Simulation summary

Compound  Symmetry  System  Theory  Remark  Result
amorphous SiO2 with 4.1 F per nm²  -  Hf atom (in C4H12HfO4; bonded to 4 O, and to O of the surface) of reacted Hf(OMe)4 (split into C3H9HfO3 (on O) and CH3O (on Si)), coverage 0.69 per nm²  r2SCAN on r2SCAN+rVV10 geometries  one small patch, and a learned potential made the glass; the surface is metastable, as it has a lower form; other products may be lower  Bader charge on Hf in the ground state 2.57 e; q_Bader(Hf) with the core hole (hole charge included) 2.73 e; Bader electron gain ΔN of the adsorbate in response to core ionization (overestimates the transferred charge) 0.21
monoclinic hafnia  P21/c  Zr–O complex (Zr_Hf–O_i), charge +2, atom: Hf with 8 O at 2.04 to 2.27 Å, 2.3 Å from the defect  DFT (r2SCAN)  -  ground-state Bader charge of Hf 2.62 e; shift in the QTAIM atomic charge of Hf from its value in the defect-free crystal -0.03 e
a-HfO2 between two Ti3AlC(001) contacts  -  Hf atom (bonded to 5 O at 1.99 to 2.19 Å and 1 Al at 3.22 Å; 2.4 Å into the amorphous HfO2 from the electrode's outer plane) in a stack  DFT (r2SCAN)  one small model of the interface; the stack's own moments are left out  Bader charge on Hf in the ground state 2.53 e; electron gain on the core-hole atom in bands within about 1 eV of the Fermi level 0.43
HZO (HfZrO4)  Pc  F–vacancy complex (F_O–V_Zr), polar orthorhombic phase, Hf and Zr in alternate (001) planes, charge -3, on the O site with 2 Zr at 2.04 to 2.16 Å and 1 Hf at 2.13 Å, atom: Hf with 6 O at 2.02 to 2.26 Å and 1 F at 2.11 Å, 2.1 Å from the defect  DFT (r2SCAN)  -  ground-state Bader charge of Hf 2.66 e; shift in the QTAIM atomic charge of Hf from its value in the defect-free crystal 0.00 e
hydroxylated m-ZrO2(-111) at a bridging OH coverage of 4.5 nm⁻²  -  Hf atom (bonded to 4 Cl, and to 2 O of the surface) of intact adsorbed HfCl4, surface coverage 0.75 nm⁻²  r2SCAN on r2SCAN+rVV10 geometries  a bond of the surface opens  Bader charge on Hf in the ground state 2.50 e; q_Bader(Hf) with the core hole (hole charge included) 2.54 e; Bader electron gain ΔN of the adsorbate in response to core ionization (overestimates the transferred charge) 0.35